DFT results

formula; space group; system; functional; ionization potential [eV]
La2CrO6(3 1 0) surface; C2/c; terminated by O over 4 O, from the bulk band edges; HSE06 hybrid DFT; 7.42